First-principles data

- Si3Ge3N8 in Pm: HSE06 (remark: doubtful: it includes the strain energy of another functional's geometry) alloy formation enthalpy from the P63/m parent compounds Ge3N4 and Si3N4 14.66 meV per atom